{"formula": "amorphous InGaZnO4 (cooled at 270 K/ps)", "case": "Ga atom (bonded to 4 O at 1.84 to 1.91 Å), defect-free, quenched sample 2", "xc": "LAK on r²SCAN geometries", "remark": "such values missed their lab check; a learned potential made the glass; the sign means little, as η is near 1", "gallium-71 quadrupolar coupling C_Q [MHz]": -17.3}
{"formula": "a-In-Ga-O (cation ratio In:Ga = 1:1)", "case": "Ga atom (bonded to 5 O; 3.58 Å from the defect) at an O vacancy holding one H (charge +1; as H on metal; the missing O was bonded to 1 In and 2 Ga; nearest metals Ga at 1.8 Å, Ga at 2.2 Å, In at 2.5 Å, Ga at 2.8 Å and In at 3.6 Å)", "xc": "r²SCAN", "remark": "such values missed their lab check; a learned potential made the glass", "gallium-71 quadrupolar coupling C_Q [MHz]": 13.9, "quadrupolar asymmetry parameter ηQ": 0.80}
{"formula": "amorphous 1:3:6 indium-gallium-zinc oxide", "case": "Ga atom (neighbours O at 1.80, 1.82, 1.85 and 2.01 Å; nearest metal Zn at 2.87 Å; 2.4 Å from the defect) at interstitial H (charge +1; as a hydroxyl; nearest metals Ga at 2.4 Å, In at 2.6 Å, In at 2.6 Å, Zn at 2.7 Å and Zn at 2.9 Å)", "xc": "r²SCAN", "remark": "such values missed their lab check; a learned potential made the glass", "gallium-71 quadrupolar coupling C_Q [MHz]": 29.7, "quadrupolar asymmetry parameter ηQ": 0.26}
{"formula": "amorphous 4:2:3 indium-gallium-zinc oxide", "case": "Ga atom (bonded to 5 O at 1.88 to 2.06 Å), pristine structure from quench run 6", "xc": "LAK on r²SCAN geometries", "remark": "such values missed their lab check; a learned potential made the glass", "gallium-71 quadrupolar coupling C_Q [MHz]": 6.4}
{"formula": "amorphous In-Ga-Zn oxide (In:Ga:Zn = 2:1:1)", "case": "Ga atom (bonded to 4 O at 1.83 to 1.87 Å), defect-free, quenched sample 2", "xc": "r²SCAN", "remark": "such values missed their lab check; a learned potential made the glass", "gallium-71 quadrupolar coupling C_Q [MHz]": -11.6, "quadrupolar asymmetry parameter ηQ": 0.43}
{"formula": "amorphous In-Ga-Zn oxide (In:Ga:Zn = 1:4:1)", "case": "Ga atom (bonded to 4 O; 3.55 Å from the defect) at an O vacancy holding one H (charge +1; as H on metal; the missing O was bonded to 1 In and 2 Ga; nearest metals Zn at 2.0 Å, In at 2.3 Å, Ga at 2.7 Å, Ga at 3.1 Å and Ga at 3.4 Å)", "xc": "r²SCAN", "remark": "such values missed their lab check; a learned potential made the glass; includes a lasting rearrangement of the glass", "gallium-71 quadrupolar coupling C_Q [MHz]": 15.9, "quadrupolar asymmetry parameter ηQ": 0.47}
{"formula": "amorphous 2:3:1 indium-gallium-zinc oxide", "case": "Ga atom (bonded to 4 O; 2.72 Å from the defect) at interstitial H (charge +1; as a hydroxyl; nearest metals Ga at 2.6 Å, In at 2.6 Å, Ga at 2.7 Å, In at 2.8 Å and In at 3.0 Å)", "xc": "LAK on r²SCAN geometries", "remark": "such values missed their lab check; a learned potential made the glass", "gallium-71 quadrupolar coupling C_Q [MHz]": 15.8}
{"formula": "amorphous Ga2O3", "case": "Ga atom (bonded to 5 O; to 4 O without the defect; 3.90 Å from the defect) at an O vacancy (charge 0; the missing O was bonded to 3 Ga; nearest metals Ga at 1.6 Å, Ga at 1.6 Å, Ga at 1.9 Å, Ga at 3.4 Å and Ga at 3.5 Å)", "xc": "HSE06 on r²SCAN geometries", "remark": "such values missed their lab check; a learned potential made the glass; the sign means little, as η is near 1", "gallium-71 quadrupolar coupling C_Q [MHz]": 21.1}
{"formula": "amorphous 1:2:1 indium-gallium-zinc oxide", "case": "Ga atom (bonded to 5 O; 2.43 Å from the defect) at interstitial H (charge +1; as a hydroxyl; nearest metals Ga at 2.4 Å, Ga at 2.4 Å, Zn at 2.4 Å, Ga at 2.7 Å and Zn at 2.8 Å)", "xc": "LAK on r²SCAN geometries", "remark": "such values missed their lab check; a learned potential made the glass", "gallium-71 quadrupolar coupling C_Q [MHz]": 14.2}
{"formula": "amorphous 2:2:1 indium-gallium-zinc oxide", "case": "Ga atom (bonded to 4 O; 3.87 Å from the defect) at interstitial H (charge -1; as H on metal; nearest metals In at 1.7 Å, In at 3.1 Å, In at 3.2 Å, Ga at 3.4 Å and Ga at 3.5 Å)", "xc": "r²SCAN", "remark": "such values missed their lab check; a learned potential made the glass; usually not the lowest form at this charge; includes a lasting rearrangement of the glass", "gallium-71 quadrupolar coupling C_Q [MHz]": -12.5, "quadrupolar asymmetry parameter ηQ": 0.36}
{"formula": "a-Ga-Zn-O (cation ratio Ga:Zn = 2:1)", "case": "Ga atom (bonded to 5 O; 3.84 Å from the defect) at an O vacancy holding two H (charge 0; as two H on metals; the missing O was bonded to 3 Ga; nearest metals Ga at 1.6 Å, Ga at 2.2 Å, Ga at 3.1 Å, Zn at 3.2 Å and Ga at 3.3 Å)", "xc": "r²SCAN", "remark": "such values missed their lab check; a learned potential made the glass", "gallium-71 quadrupolar coupling C_Q [MHz]": 17.4, "quadrupolar asymmetry parameter ηQ": 0.81}
{"formula": "amorphous In-Ga-Zn oxide (In:Ga:Zn = 3:2:1)", "case": "Ga atom (bonded to 4 O; 3.75 Å from the defect) at an O vacancy (charge +2; the missing O was bonded to 2 In, 1 Ga and 1 Zn; nearest metals Zn at 2.5 Å, In at 2.8 Å, Ga at 2.8 Å, In at 3.3 Å and In at 3.5 Å)", "xc": "r²SCAN", "remark": "such values missed their lab check; a learned potential made the glass; includes a lasting rearrangement of the glass", "gallium-71 quadrupolar coupling C_Q [MHz]": -15.1, "quadrupolar asymmetry parameter ηQ": 0.67}
{"formula": "amorphous 1:1:2 indium-gallium-zinc oxide", "case": "Ga atom (bonded to 5 O; 2.49 Å from the defect) at an O vacancy holding one H (charge +1; as H on metal; the missing O was bonded to 1 In, 1 Ga and 2 Zn; nearest metals Zn at 1.6 Å, In at 2.0 Å, Ga at 2.5 Å, Zn at 3.1 Å and Zn at 3.3 Å)", "xc": "LAK on r²SCAN geometries", "remark": "such values missed their lab check; a learned potential made the glass; includes a lasting rearrangement of the glass", "gallium-71 quadrupolar coupling C_Q [MHz]": -27.2}
{"formula": "amorphous 2:1:2 indium-gallium-zinc oxide", "case": "Ga atom (bonded to 5 O; 3.25 Å from the defect) at an O vacancy holding one H (charge +1; as H on metal; the missing O was bonded to 1 In and 2 Ga; nearest metals Ga at 2.1 Å, Ga at 2.4 Å, In at 2.7 Å, Zn at 3.2 Å and Zn at 3.2 Å)", "xc": "r²SCAN", "remark": "such values missed their lab check; a learned potential made the glass", "gallium-71 quadrupolar coupling C_Q [MHz]": -28.1, "quadrupolar asymmetry parameter ηQ": 0.28}
{"formula": "a-In-Ga-O (cation ratio In:Ga = 1:5)", "case": "Ga atom (bonded to 4 O; 3.00 Å from the defect) at an O vacancy holding one H (charge -1; as H on metal; the missing O was bonded to 3 Ga; nearest metals Ga at 1.6 Å, In at 1.8 Å, Ga at 2.1 Å, Ga at 3.1 Å and Ga at 3.4 Å)", "xc": "r²SCAN", "remark": "such values missed their lab check; a learned potential made the glass; metals trap two of the electrons, and in HSE06 such forms are almost never as stable as charge +1", "gallium-71 quadrupolar coupling C_Q [MHz]": -19.6, "quadrupolar asymmetry parameter ηQ": 0.37}
{"formula": "amorphous 3:1:2 indium-gallium-zinc oxide", "case": "Ga atom (bonded to 4 O; to 5 O without the defect; 2.28 Å from the defect) at an O vacancy holding one H (charge +1; as H on metal; the missing O was bonded to 2 In, 1 Ga and 1 Zn; nearest metals In at 2.0 Å, In at 2.2 Å, Ga at 2.3 Å, Zn at 2.9 Å and Ga at 3.3 Å)", "xc": "r²SCAN", "remark": "such values missed their lab check; a learned potential made the glass", "gallium-71 quadrupolar coupling C_Q [MHz]": 12.5, "quadrupolar asymmetry parameter ηQ": 0.41}
{"formula": "amorphous 4:1:1 indium-gallium-zinc oxide", "case": "Ga atom (bonded to 4 O; to 5 O without the defect; 2.00 Å from the defect) at an O vacancy (charge 0; the missing O was bonded to 1 In and 2 Ga; nearest metals Ga at 1.4 Å, In at 1.9 Å, Ga at 2.0 Å, In at 3.5 Å and In at 3.6 Å)", "xc": "HSE06 on r²SCAN geometries", "remark": "such values missed their lab check; a learned potential made the glass; the sign means little, as η is near 1", "gallium-71 quadrupolar coupling C_Q [MHz]": -21.8}
{"formula": "a-Ga-Zn-O (cation ratio Ga:Zn = 5:1)", "case": "Ga atom (bonded to 4 O; to 5 O without the defect; 2.37 Å from the defect) at an O vacancy (charge +2; the missing O was bonded to 4 Ga; nearest metals Ga at 1.9 Å, Ga at 2.1 Å, Ga at 2.2 Å, Ga at 2.4 Å and Ga at 3.6 Å)", "xc": "r²SCAN", "remark": "such values missed their lab check; a learned potential made the glass", "gallium-71 quadrupolar coupling C_Q [MHz]": 10.2, "quadrupolar asymmetry parameter ηQ": 0.81}
{"formula": "amorphous 1:3:2 indium-gallium-zinc oxide", "case": "Ga atom (bonded to 4 O; 3.67 Å from the defect) at an O vacancy holding one H (charge +1; as H on metal; the missing O was bonded to 2 In, 1 Ga and 1 Zn; nearest metals In at 2.1 Å, In at 2.2 Å, Ga at 2.2 Å, Zn at 2.6 Å and Zn at 3.6 Å)", "xc": "HSE06 on r²SCAN geometries", "remark": "such values missed their lab check; a learned potential made the glass", "gallium-71 quadrupolar coupling C_Q [MHz]": 11.6}
{"formula": "amorphous 5:1:6 indium-gallium-zinc oxide", "case": "Ga atom (bonded to 4 O at 1.81 to 1.90 Å), pristine structure from quench run 1", "xc": "r²SCAN", "remark": "such values missed their lab check; a learned potential made the glass", "gallium-71 quadrupolar coupling C_Q [MHz]": 19.8, "quadrupolar asymmetry parameter ηQ": 0.30}
{"formula": "amorphous Ga-Zn oxide (Ga:Zn = 1:1)", "case": "Ga atom (with a share of the trapped electrons; neighbours O at 1.83, 1.85 and 1.92 Å; nearest metal Zn at 2.51 Å; 1.6 Å from the defect) at an O vacancy holding one H (charge -1; as H on metal; the missing O was bonded to 2 Ga and 2 Zn; nearest metals Ga at 1.5 Å, Ga at 1.6 Å, Zn at 1.9 Å, Zn at 2.4 Å and Zn at 2.9 Å)", "xc": "LAK on r²SCAN geometries", "remark": "such values missed their lab check; a learned potential made the glass; metals trap two of the electrons, and in HSE06 such forms are almost never as stable as charge +1", "gallium-71 quadrupolar coupling C_Q [MHz]": 19.1, "quadrupolar asymmetry parameter ηQ": 0.50}
{"formula": "a-In-Ga-O (cation ratio In:Ga = 1:2)", "case": "Ga atom (bonded to 5 O; 3.84 Å from the defect) at interstitial H (charge -1; as H on metal; nearest metals In at 1.9 Å, In at 1.9 Å, Ga at 2.7 Å, Ga at 2.8 Å and Ga at 3.3 Å)", "xc": "HSE06 on r²SCAN geometries", "remark": "such values missed their lab check; a learned potential made the glass; usually not the lowest form at this charge", "gallium-71 quadrupolar coupling C_Q [MHz]": -12.6}
{"formula": "a-Ga-Zn-O (cation ratio Ga:Zn = 1:5)", "case": "Ga atom (neighbours O at 1.82, 1.84, 1.88 and 1.89 Å; nearest metal Zn at 3.05 Å; 2.28 Å from the defect) at interstitial H (charge +1; as a hydroxyl; nearest metals Ga at 2.3 Å, Zn at 2.6 Å, Ga at 2.7 Å, Zn at 2.9 Å and Zn at 3.1 Å)", "xc": "HSE06 on r²SCAN geometries", "remark": "such values missed their lab check; a learned potential made the glass", "gallium-71 quadrupolar coupling C_Q [MHz]": 18.3, "quadrupolar asymmetry parameter ηQ": 0.43}
{"formula": "a-In-Ga-O (cation ratio In:Ga = 3:1)", "case": "Ga atom (bonded to 4 O; 3.29 Å from the defect) at interstitial H (charge +1; as a hydroxyl; nearest metals In at 2.6 Å, In at 2.7 Å, In at 2.8 Å, In at 2.9 Å and In at 3.0 Å)", "xc": "HSE06 on r²SCAN geometries", "remark": "such values missed their lab check; a learned potential made the glass; includes a lasting rearrangement of the glass; the sign means little, as η is near 1", "gallium-71 quadrupolar coupling C_Q [MHz]": 20.7}